First-principles data

Task: estimate the HSE06 on r2SCAN+rVV10 geometries result for (Ca, Hf) co-doped layered hexagonal AlN with 25% Ca and 25% Hf on the cation sites, layers held flat (fully relaxed, single Al$_{24}$Ca$_{12}$Hf$_{12}$N$_{48}$ SQS) (remark: not checked against measurements).
Answer: relative energy with respect to the wurtzite phase 103.2 meV per formula unit

Task: estimate the HSE06 on r2SCAN+rVV10 geometries result for layered hexagonal AlN doped with 8.33 cat% In, held flat (fully relaxed, single Al$_{44}$In$_{4}$N$_{48}$ SQS) (remark: not checked against measurements).
Answer: relative energy with respect to the wurtzite phase 265.7 meV per formula unit

Task: estimate the r2SCAN+rVV10 result for Ca+Si co-substituted rocksalt AlN (cation-site fractions: 4.17% Ca, 4.17% Si) (fully relaxed, single Al$_{44}$Ca$_{2}$Si$_{2}$N$_{48}$ SQS) (remark: this method missed its lab check).
Answer: relative energy with respect to the wurtzite phase 350.2 meV per formula unit

Task: estimate the r2SCAN+rVV10 result for magnesium and titanium co-doped zinc blende AlN, 12.5 at.% Mg and 12.5 at.% Ti on the cation sublattice (fully relaxed, single Al$_{36}$Mg$_{6}$Ti$_{6}$N$_{48}$ SQS) (remark: not checked against measurements).
Answer: relative energy with respect to the wurtzite phase 36.5 meV per formula unit

Q: What does HSE06 on r2SCAN+rVV10 geometries give for rock-salt AlN doped with 4.17 at.% Cr (cation basis) (fully relaxed, single Al$_{46}$Cr$_{2}$N$_{48}$ SQS) (remark: the same calculation in r2SCAN+rVV10 missed its lab check)?
A: The relative energy with respect to the wurtzite phase is 210.7 meV per formula unit.

Q: What does r2SCAN+rVV10 give for Mg+Nb co-substituted rocksalt GaN (cation-site fractions: 4.17% Mg, 2.08% Nb) (fully relaxed, single Ga$_{45}$Mg$_{2}$NbN$_{48}$ SQS) (remark: this method missed its lab check)?
A: The relative energy with respect to the wurtzite phase is 793.4 meV per formula unit.

Task: estimate the r2SCAN+rVV10 result for layered hexagonal (held flat) AlN with La on 16.7% of the cation sites, with the dopants filling adjacent basal planes in turn (stress-free, Al40La8N48 cell) (remark: not checked against measurements).
Answer: relative energy with respect to the wurtzite phase 388.8 meV per formula unit

Q: What does HSE06 on r2SCAN+rVV10 geometries give for rock-salt AlN doped with 16.7 at.% Y (cation basis) (fully relaxed, single Al$_{40}$Y$_{8}$N$_{48}$ SQS) (remark: the same calculation in r2SCAN+rVV10 missed its lab check)?
A: The relative energy with respect to the wurtzite phase is 263.8 meV per formula unit.

Q: What does HSE06 on r2SCAN+rVV10 geometries give for strontium and titanium co-doped zinc blende GaN, 12.5 at.% Sr and 12.5 at.% Ti on the cation sublattice (fully relaxed, single Ga$_{36}$Sr$_{6}$Ti$_{6}$N$_{48}$ SQS) (remark: not checked against measurements; sensitive to the k-mesh or electronic state)?
A: The relative energy with respect to the wurtzite phase is 28.6 meV per formula unit.

Q: What does HSE06 on r2SCAN+rVV10 geometries give for rock-salt AlN doped with 16.7 at.% Ga (cation basis) (fully relaxed, single Al$_{40}$Ga$_{8}$N$_{48}$ SQS) (remark: the same calculation in r2SCAN+rVV10 missed its lab check)?
A: The relative energy with respect to the wurtzite phase is 426.9 meV per formula unit.

Q: What does HSE06 on r2SCAN+rVV10 geometries give for zb-AlN:Dy with Dy on 8.33% of cation sites (fully relaxed, single Al$_{44}$Dy$_{4}$N$_{48}$ SQS) (remark: not checked against measurements)?
A: The relative energy with respect to the wurtzite phase is 62.9 meV per formula unit.

Task: estimate the HSE06 on r2SCAN+rVV10 geometries result for rock salt AlN with Yb on 4.17% of the cation sites (stress-free, one quasi-random Al46Yb2N48 cell) (remark: the same calculation in r2SCAN+rVV10 missed its lab check).
Answer: relative energy with respect to the wurtzite phase 311.0 meV per formula unit

Q: What does r2SCAN+rVV10 give for (Mg, Hf) co-doped layered hexagonal GaN with 25% Mg and 25% Hf on the cation sites, layers held flat (fully relaxed, single Ga$_{24}$Mg$_{12}$Hf$_{12}$N$_{48}$ SQS) (remark: not checked against measurements)?
A: The relative energy with respect to the wurtzite phase is 115.2 meV per formula unit.

Task: estimate the r2SCAN+rVV10 result for calcium and hafnium co-doped zinc blende AlN, 8.33 at.% Ca and 8.33 at.% Hf on the cation sublattice (fully relaxed, single Al$_{40}$Ca$_{4}$Hf$_{4}$N$_{48}$ SQS) (remark: not checked against measurements).
Answer: relative energy with respect to the wurtzite phase 61.7 meV per formula unit

Task: estimate the GGA-PBEsol result for (Mg, V) co-doped layered hexagonal AlN with 33.3% Mg and 16.7% V on the cation sites, layers held flat (fully relaxed, single Al$_{24}$Mg$_{16}$V$_{8}$N$_{48}$ SQS) (remark: not checked against measurements).
Answer: relative energy with respect to the wurtzite phase 11.4 meV per formula unit

Task: estimate the r²SCAN result for (Zn, Ti) co-doped layered hexagonal GaN with 4.17% Zn and 4.17% Ti on the cation sites, layers held flat (fully relaxed, single Ga$_{44}$Zn$_{2}$Ti$_{2}$N$_{48}$ SQS) (remark: not checked against measurements).
Answer: relative energy with respect to the wurtzite phase 442.2 meV per formula unit

Task: estimate the r²SCAN result for magnesium and niobium co-doped zinc blende GaN, 8.33 at.% Mg and 4.17 at.% Nb on the cation sublattice (fully relaxed, single Ga$_{42}$Mg$_{4}$Nb$_{2}$N$_{48}$ SQS) (remark: not checked against measurements).
Answer: relative energy with respect to the wurtzite phase 54.6 meV per formula unit

Q: What does r²SCAN give for rock-salt Al$_{0.83}$Sc$_{0.17}$N doped with 4.17 at.% La (cation basis) (fully relaxed, single Al$_{38}$Sc$_{8}$La$_{2}$N$_{48}$ SQS) (remark: the same calculation in r2SCAN+rVV10 missed its lab check)?
A: The relative energy with respect to the wurtzite phase is 373.1 meV per formula unit.

Q: What does DFT-LDA give for Zn+Hf co-substituted rocksalt AlN (cation-site fractions: 12.5% Zn, 12.5% Hf) (fully relaxed, single Al$_{36}$Zn$_{6}$Hf$_{6}$N$_{48}$ SQS) (remark: the same calculation in r2SCAN+rVV10 missed its lab check)?
A: The relative energy with respect to the wurtzite phase is 168.9 meV per formula unit.

Q: What does r2SCAN+rVV10 give for zb-GaN:Yb with Yb on 33.3% of cation sites (fully relaxed, single Ga$_{32}$Yb$_{16}$N$_{48}$ SQS) (remark: not checked against measurements)?
A: The relative energy with respect to the wurtzite phase is 68.0 meV per formula unit.

Task: estimate the HSE06 on r2SCAN+rVV10 geometries result for layered hexagonal AlN doped with 16.7 cat% Sc, held flat (fully relaxed, single Al$_{40}$Sc$_{8}$N$_{48}$ SQS) (remark: not checked against measurements).
Answer: relative energy with respect to the wurtzite phase 140.6 meV per formula unit

Task: estimate the r²SCAN result for rock salt Al0.83Sc0.17N with Gd on 4.17% of the cation sites (stress-free, one quasi-random Al38Sc8Gd2N48 cell) (remark: the same calculation in r2SCAN+rVV10 missed its lab check).
Answer: relative energy with respect to the wurtzite phase 315.6 meV per formula unit

Q: What does HSE06 on r2SCAN+rVV10 geometries give for rock-salt AlN doped with 12.5 at.% Sc (cation basis) (fully relaxed, single Al$_{42}$Sc$_{6}$N$_{48}$ SQS) (remark: the same calculation in r2SCAN+rVV10 missed its lab check)?
A: The relative energy with respect to the wurtzite phase is 223.8 meV per formula unit.

Q: What does GGA-PBEsol give for layered hexagonal AlN (layers constrained to be planar) with 16.7% of the cations replaced by B atoms that fill adjacent basal planes one after another (fully relaxed Al$_{40}$B$_{8}$N$_{48}$ supercell) (remark: not checked against measurements)?
A: The relative energy with respect to the wurtzite phase is 331.6 meV per formula unit.